Computed values

NaAgBi2S4 in C2/m by DFT (PBEsol) -> absolute ratio of negative- to positive-Grüneisen mode contributions to thermal expansion at 300 K (PBEsol) 0.0 %